Relaxed structures from a DFT study of interstitial H at the In core of the 30° Shockley partial in InP (F-43m)

They can include metastable forms and reference structures, such as a clean host or a free molecule. Learned potentials proposed many of the starting structures, and made any amorphous part.

The defect in the dipole's cell (HIn288P288, charge +2, net moment 1 μB), relaxed in r2SCAN:
577
Lattice="22.3452 -20.4671 0.9988 21.172 20.4671 -0.9253 0 0 16.707" pbc="T T T"
P 13.006 9.783 -0.404
In 27.542 7.228 -0.252
P 27.513 9.779 -0.256
In 15.435 10.621 -0.277
In 29.907 10.645 -0.344
P 15.469 13.186 -0.255
P 17.894 6.387 -0.226
P 25.142 6.375 -0.192
In 20.312 7.227 -0.19
P 20.284 9.782 -0.208
In 22.697 10.628 -0.203
P 22.699 13.184 -0.166
In 17.894 14.033 -0.176
In 25.105 14.036 -0.2
In 25.209 3.823 -0.13
P 17.967 16.594 -0.085
P 25.129 16.59 -0.118
In 20.394 17.466 -0.062
In 15.859 0.442 0.036
In 22.943 0.415 0.028
P 13.522 -0.479 0.141
In 20.703 -2.982 0.174
In 27.994 -2.996 0.249
In 13.549 -3.033 0.294
P 30.527 -7.238 0.398
P 32.974 -3.758 0.388
In 11.176 -6.563 0.483
In 32.947 -6.351 0.492
P 11.227 -4.049 0.494
P 8.738 -7.283 0.619
In 6.346 -3.006 0.737
In 35.419 -2.971 0.836
P 6.391 -0.444 0.871
In 4.058 0.468 0.99
P 42.96 -0.442 1.095
P 35.653 -0.418 1.249
In 40.575 0.429 1.16
P 4.407 3.002 1.243
In 6.86 3.829 1.305
P 6.921 6.386 1.422
In 35.967 3.924 1.508
P 9.974 -0.637 1.631
P 35.979 6.461 1.554
In 9.36 7.196 1.619
P 11.892 2.92 1.718
P 33.55 3.161 1.722
In 31.136 7.308 1.71
P 31.131 9.845 1.733
In 11.795 10.655 1.667
In 14.302 3.823 1.846
P 14.244 6.38 1.765
P 28.759 6.398 1.833
P 16.655 9.783 1.823
In 26.308 10.631 1.84
In 28.8 3.847 1.897
P 21.523 6.377 1.905
In 16.669 7.224 1.852
In 23.931 7.226 1.896
P 23.903 9.78 1.883
In 19.075 10.627 1.88
P 19.094 13.187 1.915
P 26.305 13.184 1.874
In 21.509 14.041 1.933
P 19.183 2.976 1.956
P 26.419 2.97 1.965
In 21.592 3.823 1.972
P 21.567 16.599 2.023
In 23.98 17.467 1.998
P 31.309 -0.453 2.067
P 24.175 -0.444 2.118
In 12.244 0.409 2.144
In 19.348 0.428 2.136
In 26.564 0.419 2.088
In 33.545 0.681 2.14
In 21.948 -16.615 2.244
P 16.948 -0.425 2.186
P 19.537 -17.481 2.289
P 22.009 -14.059 2.332
In 24.427 -13.21 2.34
In 21.997 -6.391 2.342
P 21.929 -3.836 2.267
In 17.103 -2.977 2.3
In 24.34 -2.995 2.277
In 17.217 -13.175 2.393
P 24.446 -10.651 2.373
P 17.206 -10.627 2.424
In 19.617 -9.785 2.375
In 26.868 -9.811 2.42
P 19.585 -7.232 2.359
P 26.858 -7.249 2.39
In 14.754 -6.397 2.447
P 14.709 -3.843 2.409
P 29.237 -3.841 2.369
In 31.659 -2.989 2.423
In 29.279 -6.408 2.467
In 9.962 -3.101 2.477
P 31.726 -10.693 2.565
In 12.375 -9.805 2.566
P 12.357 -7.26 2.609
P 34.165 -7.232 2.605
In 7.532 -6.434 2.715
In 36.6 -6.42 2.822
P 7.559 -3.884 2.775
In 7.822 0.428 2.802
P 36.662 -3.852 2.907
In 39.112 -3.019 3.007
P 2.972 -0.441 3.098
P 39.364 -0.464 3.226
In 0.588 0.436 3.156
In 37.002 0.415 3.31
P 8.134 2.927 3.377
P 37.117 2.981 3.558
In 10.592 3.72 3.747
P 10.584 6.304 3.73
In 34.778 7.288 3.66
In 32.339 4.013 3.81
P 32.347 6.529 3.798
In 13.001 7.204 3.836
P 13.007 9.779 3.775
In 29.921 10.669 3.833
In 27.545 7.248 3.923
P 27.523 9.799 3.92
In 15.432 10.626 3.901
P 15.458 13.194 3.923
P 15.526 2.97 3.971
P 30.014 2.988 3.977
In 17.952 3.817 4.029
In 25.205 3.829 4.045
P 17.888 6.374 3.953
P 25.148 6.382 3.983
In 20.306 7.222 3.989
P 20.287 9.78 3.97
In 22.7 10.632 3.975
P 22.715 13.192 4.011
In 17.885 14.033 4.005
In 25.125 14.052 3.978
In 30.091 0.426 4.145
P 22.811 2.97 4.069
P 17.947 16.594 4.101
P 25.19 16.613 4.059
In 20.371 17.459 4.119
P 27.731 -0.457 4.211
P 20.581 -0.437 4.212
In 15.661 0.426 4.238
In 22.97 0.42 4.196
P 23.133 -17.475 4.331
In 25.556 -16.613 4.339
In 18.347 -16.61 4.387
P 25.629 -14.057 4.433
In 20.808 -13.2 4.427
P 23.208 -7.242 4.438
In 18.38 -6.39 4.45
P 18.319 -3.838 4.382
P 25.564 -3.849 4.385
In 20.719 -2.988 4.35
In 27.979 -3.005 4.43
P 13.222 -0.434 4.369
P 18.396 -14.054 4.469
In 28.054 -13.215 4.502
P 28.089 -10.652 4.52
P 20.815 -10.644 4.462
In 16.006 -9.789 4.524
In 23.231 -9.799 4.458
P 15.976 -7.241 4.518
In 25.627 -6.407 4.467
In 13.476 -2.983 4.476
P 13.603 -10.644 4.62
In 30.516 -9.812 4.633
P 30.528 -7.235 4.574
P 32.984 -3.759 4.56
In 11.113 -6.351 4.671
In 32.949 -6.352 4.667
P 11.057 -3.763 4.688
P 8.732 -7.25 4.796
In 6.434 -3 4.906
In 35.443 -3.006 4.995
P 6.734 -0.44 4.997
In 4.29 0.426 5.136
P 42.879 -0.447 5.284
In 33.546 0.675 5.322
P 35.783 -0.466 5.395
In 40.5 0.433 5.355
P 4.444 2.98 5.411
In 6.884 3.812 5.463
P 6.932 6.375 5.585
In 35.973 3.923 5.656
P 35.98 6.459 5.734
In 9.364 7.197 5.788
In 11.795 10.656 5.843
P 11.841 2.885 5.926
P 33.565 3.139 5.852
P 14.231 6.357 5.947
In 31.129 7.317 5.901
P 31.128 9.852 5.913
In 14.274 3.792 6.035
In 28.787 3.854 6.046
P 28.752 6.404 6.007
In 16.657 7.213 6.028
P 16.65 9.776 5.997
In 26.307 10.625 6.018
P 19.19 2.975 6.131
P 26.408 2.971 6.139
In 21.598 3.822 6.149
P 21.526 6.376 6.082
In 23.933 7.223 6.072
P 23.902 9.777 6.061
In 19.072 10.623 6.055
P 19.095 13.184 6.088
P 26.299 13.177 6.058
In 21.511 14.041 6.104
P 31.429 -0.409 6.209
P 21.573 16.601 6.189
In 23.984 17.476 6.156
P 16.969 -0.435 6.284
P 24.146 -0.448 6.31
In 19.363 0.426 6.274
In 26.526 0.42 6.282
In 21.934 -16.612 6.425
P 19.52 -17.479 6.467
P 22.002 -14.056 6.51
In 24.419 -13.2 6.519
P 24.445 -10.643 6.549
P 19.582 -7.234 6.544
In 21.994 -6.394 6.524
P 14.71 -3.853 6.535
P 21.925 -3.839 6.453
P 29.252 -3.828 6.541
In 17.102 -2.986 6.457
In 24.334 -2.999 6.459
In 17.217 -13.176 6.569
P 17.205 -10.627 6.609
In 19.616 -9.787 6.556
In 26.868 -9.805 6.599
P 26.863 -7.242 6.566
In 14.759 -6.405 6.605
In 29.285 -6.397 6.643
In 31.672 -2.954 6.584
In 12.104 0.402 6.565
P 31.728 -10.694 6.739
In 12.375 -9.812 6.7
P 12.36 -7.268 6.697
P 34.163 -7.232 6.782
In 7.527 -6.449 6.908
In 9.927 -3.1 6.918
In 36.596 -6.415 7.006
P 7.528 -3.904 6.998
P 36.647 -3.845 7.102
In 39.093 -3.006 7.192
P 2.996 -0.428 7.188
In 7.68 0.445 7.23
In 0.602 0.436 7.275
P 39.285 -0.445 7.429
In 36.913 0.472 7.536
P 8.09 2.963 7.58
P 9.932 -0.628 7.743
P 37.101 3.015 7.738
In 34.767 7.303 7.834
In 10.561 3.74 7.943
In 32.331 3.944 7.945
P 10.575 6.319 7.909
P 32.355 6.479 7.959
In 12.997 7.209 8.013
P 13.007 9.784 7.951
In 29.907 10.646 8.018
P 15.556 2.975 8.145
P 29.989 3.007 8.137
P 17.895 6.387 8.128
In 27.541 7.23 8.106
P 20.285 9.781 8.147
P 27.513 9.781 8.101
In 15.434 10.626 8.076
P 15.465 13.194 8.098
In 30.125 0.465 8.237
In 17.968 3.835 8.201
In 25.207 3.822 8.228
P 25.142 6.374 8.164
In 20.312 7.226 8.165
In 22.697 10.628 8.152
P 22.7 13.184 8.189
In 17.891 14.039 8.177
In 25.105 14.035 8.156
P 25.13 16.59 8.237
P 22.809 2.966 8.251
P 17.96 16.601 8.268
In 20.388 17.468 8.291
P 20.538 -0.432 8.399
P 27.764 -0.449 8.358
In 15.86 0.442 8.391
In 22.94 0.414 8.388
P 23.137 -17.477 8.498
In 25.563 -16.616 8.498
In 20.702 -2.984 8.528
P 13.523 -0.479 8.495
In 18.344 -16.608 8.568
P 18.394 -14.053 8.647
P 25.631 -14.06 8.599
In 20.807 -13.2 8.606
P 20.819 -10.645 8.639
In 23.233 -9.799 8.637
P 23.214 -7.242 8.615
In 18.365 -6.385 8.629
In 25.631 -6.403 8.643
P 18.296 -3.83 8.561
P 25.572 -3.845 8.56
In 13.549 -3.033 8.648
In 27.987 -2.997 8.599
In 28.061 -13.229 8.669
P 28.089 -10.662 8.694
In 15.989 -9.783 8.702
P 15.956 -7.231 8.699
P 32.97 -3.763 8.731
P 13.576 -10.616 8.797
In 30.515 -9.818 8.808
P 30.525 -7.24 8.751
In 11.177 -6.563 8.838
In 32.945 -6.354 8.843
P 11.227 -4.049 8.849
P 8.739 -7.283 8.976
In 6.347 -3.007 9.092
In 35.412 -2.981 9.183
P 6.391 -0.444 9.225
In 4.058 0.467 9.345
P 42.931 -0.437 9.445
In 40.537 0.429 9.508
P 35.656 -0.427 9.589
P 4.407 3.001 9.598
In 6.86 3.829 9.659
In 35.957 3.921 9.847
P 6.921 6.386 9.776
P 35.975 6.458 9.903
P 9.974 -0.638 9.986
P 33.535 3.173 10.024
In 9.36 7.197 9.973
In 11.794 10.657 10.021
P 11.892 2.92 10.072
P 14.245 6.381 10.119
In 31.145 7.29 10.067
P 31.134 9.831 10.088
In 33.48 0.674 10.223
In 14.302 3.823 10.2
In 28.807 3.842 10.248
P 28.763 6.393 10.188
In 16.668 7.226 10.205
P 16.654 9.786 10.175
P 23.904 9.779 10.238
In 19.074 10.63 10.232
In 26.309 10.63 10.197
P 26.305 13.183 10.23
P 31.261 -0.474 10.341
P 19.184 2.975 10.311
P 26.424 2.967 10.32
In 21.594 3.822 10.329
P 21.525 6.376 10.261
In 23.933 7.225 10.252
P 19.092 13.19 10.267
In 21.507 14.043 10.285
In 26.571 0.415 10.448
P 21.564 16.602 10.375
In 23.977 17.468 10.35
P 16.95 -0.426 10.542
P 24.179 -0.444 10.476
In 12.244 0.41 10.498
In 19.35 0.427 10.494
P 19.523 -17.482 10.641
In 21.939 -16.617 10.597
P 21.929 -3.837 10.621
In 24.339 -2.996 10.632
P 22.004 -14.061 10.686
In 17.213 -13.177 10.745
In 24.423 -13.212 10.694
P 24.444 -10.653 10.726
In 19.615 -9.787 10.728
P 26.855 -7.252 10.743
P 19.585 -7.234 10.712
In 21.996 -6.392 10.696
P 29.231 -3.847 10.72
In 17.103 -2.978 10.655
P 17.204 -10.629 10.777
In 26.865 -9.814 10.773
In 14.754 -6.399 10.801
In 29.276 -6.412 10.82
P 14.71 -3.845 10.763
In 9.962 -3.101 10.831
In 31.652 -2.992 10.759
P 31.726 -10.692 10.918
In 12.376 -9.81 10.919
P 12.358 -7.264 10.963
P 34.163 -7.229 10.958
In 7.533 -6.435 11.072
P 7.559 -3.885 11.13
In 36.598 -6.414 11.177
In 7.823 0.428 11.156
P 36.654 -3.844 11.264
In 39.103 -3.009 11.361
P 2.963 -0.439 11.449
In 0.576 0.436 11.502
P 39.325 -0.452 11.581
In 36.952 0.423 11.694
P 8.135 2.927 11.731
P 37.094 2.988 11.913
In 34.779 7.28 12.014
H 33.538 0.68 12.089
In 10.593 3.721 12.1
P 10.584 6.305 12.083
P 13.006 9.781 12.129
In 32.361 3.965 12.162
P 32.357 6.492 12.151
In 13.001 7.206 12.19
In 29.925 10.66 12.187
P 15.526 2.97 12.325
P 30.026 2.976 12.327
P 17.887 6.374 12.306
P 25.152 6.379 12.338
In 20.305 7.222 12.342
In 27.551 7.242 12.279
P 20.286 9.78 12.322
P 27.525 9.794 12.275
In 15.431 10.628 12.254
In 22.699 10.633 12.328
P 15.457 13.196 12.276
In 25.123 14.052 12.331
P 22.818 2.969 12.425
In 17.952 3.817 12.383
In 25.214 3.826 12.401
P 22.714 13.193 12.363
In 17.883 14.036 12.357
P 25.189 16.614 12.411
In 30.137 0.417 12.469
P 17.943 16.598 12.452
In 20.368 17.461 12.472
P 27.763 -0.455 12.564
P 20.59 -0.436 12.569
In 15.661 0.425 12.592
In 22.982 0.419 12.557
P 23.127 -17.476 12.683
In 18.332 -16.613 12.74
In 25.552 -16.614 12.691
P 18.32 -3.838 12.736
P 25.567 -3.848 12.739
In 20.721 -2.988 12.705
P 13.222 -0.435 12.723
P 18.391 -14.056 12.822
P 25.627 -14.057 12.786
In 20.804 -13.202 12.78
P 20.814 -10.644 12.815
In 23.23 -9.799 12.811
P 23.209 -7.242 12.792
In 18.38 -6.39 12.804
In 25.627 -6.406 12.82
In 13.476 -2.984 12.829
In 27.982 -3.004 12.783
In 28.053 -13.215 12.855
P 28.089 -10.652 12.873
In 16.005 -9.791 12.878
P 15.976 -7.243 12.872
P 30.53 -7.233 12.927
P 32.983 -3.746 12.909
P 13.603 -10.65 12.973
In 30.517 -9.811 12.987
In 11.114 -6.355 13.024
In 32.95 -6.343 13.019
P 11.058 -3.766 13.042
P 8.734 -7.257 13.15
In 6.433 -2.999 13.259
P 6.731 -0.44 13.348
In 35.446 -3.004 13.365
In 4.287 0.427 13.485
P 42.873 -0.445 13.634
In 40.492 0.433 13.703
P 35.829 -0.48 13.823
P 4.443 2.98 13.762
In 6.883 3.813 13.816
In 33.604 0.667 13.948
P 6.932 6.375 13.938
In 35.985 3.932 14.03
P 35.985 6.466 14.093
In 9.364 7.197 14.141
P 33.578 3.16 14.247
In 11.794 10.659 14.196
P 11.841 2.885 14.279
P 14.23 6.357 14.3
In 31.142 7.296 14.253
P 16.649 9.775 14.348
P 31.133 9.835 14.265
In 14.273 3.792 14.388
In 28.805 3.842 14.403
P 21.526 6.376 14.434
P 28.761 6.394 14.361
In 16.657 7.213 14.38
In 23.934 7.224 14.424
P 23.902 9.777 14.413
In 19.071 10.623 14.407
In 26.307 10.625 14.37
P 19.095 13.184 14.439
P 26.298 13.176 14.41
P 19.19 2.975 14.483
P 26.422 2.967 14.496
In 21.599 3.823 14.501
In 21.51 14.042 14.456
P 21.573 16.601 14.54
In 23.984 17.477 14.507
P 16.97 -0.435 14.637
P 31.421 -0.42 14.583
In 19.363 0.426 14.627
In 26.562 0.417 14.642
P 24.172 -0.444 14.667
P 19.513 -17.479 14.818
In 21.929 -16.612 14.776
P 21.929 -3.836 14.807
In 17.102 -2.986 14.81
In 24.34 -2.996 14.813
P 22.001 -14.056 14.863
In 17.222 -13.172 14.925
In 24.418 -13.2 14.871
P 24.445 -10.643 14.902
In 19.618 -9.784 14.909
P 19.584 -7.231 14.897
P 26.863 -7.242 14.92
In 21.996 -6.391 14.877
P 14.711 -3.854 14.888
P 29.253 -3.829 14.895
In 31.677 -2.966 14.947
In 12.103 0.402 14.918
P 17.207 -10.624 14.963
In 26.868 -9.805 14.953
In 14.759 -6.406 14.958
In 29.286 -6.398 14.996
P 31.728 -10.692 15.092
In 12.376 -9.816 15.053
P 12.36 -7.271 15.051
P 34.162 -7.228 15.136
In 7.526 -6.449 15.258
P 7.527 -3.904 15.35
In 9.926 -3.1 15.27
In 36.597 -6.42 15.365
P 36.651 -3.854 15.466
P 2.998 -0.428 15.539
In 39.096 -3.008 15.55
In 0.605 0.437 15.622
In 7.679 0.445 15.582
P 39.323 -0.452 15.802
In 36.963 0.468 15.928
P 8.089 2.963 15.933
P 9.93 -0.628 16.094
P 37.113 3.016 16.106
In 34.77 7.306 16.193
In 10.56 3.74 16.296
In 32.347 3.941 16.34
P 10.575 6.319 16.262
P 32.361 6.477 16.329
In 12.996 7.208 16.366
P 15.555 2.975 16.497
P 30.003 3.006 16.506
In 30.174 0.469 16.636
P 22.81 2.967 16.602
In 17.967 3.836 16.553
P 27.802 -0.444 16.731
P 23.138 -17.475 16.848
In 25.563 -16.616 16.849
P 20.541 -0.431 16.75
In 18.352 -16.604 16.927
P 18.297 -3.829 16.915
P 25.578 -3.841 16.914
P 25.631 -14.059 16.952
P 18.399 -14.05 17.002
In 20.811 -13.198 16.96
In 28.061 -13.228 17.022
P 28.09 -10.661 17.047
P 20.821 -10.642 16.993
In 23.236 -9.796 16.99
P 23.217 -7.239 16.969
In 18.366 -6.383 16.982
In 25.634 -6.4 16.997
In 15.991 -9.782 17.056
P 15.958 -7.229 17.053
P 13.578 -10.613 17.152
In 30.516 -9.816 17.162
